{"formula": "H-terminated Si(110)", "case": "reaction H(g) + H* → H2(g) (abstraction by a radical) at a surface Si atom, A = 1.25 nm² per surface cell", "xc": "ωB97M-V//r2SCAN+rVV10", "remark": "not checked against measurements", "reaction energy (from the separated reactants to the separated products) [eV]": -0.99, "reaction energy (from the separated reactants to the adsorbed products, before desorption) [eV]": -1.03, "desorption energy of the gaseous product [eV]": 0.04}
{"formula": "Si₄₄N₆₂H₂₆ model of a-SiN:H with 20% hydrogen content", "case": "one CH4 molecule, at one cell's bottleneck, in a ring of 9 Si and 9 N atoms, centred 1.72 Å from the nearest atom of the undisturbed glass, closest contact H to H 1.74 Å, at the transition state", "xc": "r2SCAN+rVV10", "remark": "the glass is a bond-switching model", "harmonic wavenumber of the guest with the glass held still (7th highest mode) [cm-1]": 1360, "harmonic wavenumber of the guest with the glass held still (8th highest mode) [cm-1]": 1350, "harmonic wavenumber of the guest with the glass held still (9th highest mode) [cm-1]": 1340, "harmonic wavenumber of the guest with the glass held still (10th highest mode) [cm-1]": 650, "harmonic wavenumber of the guest with the glass held still (11th highest mode) [cm-1]": 480, "harmonic wavenumber of the guest with the glass held still (12th highest mode) [cm-1]": 460}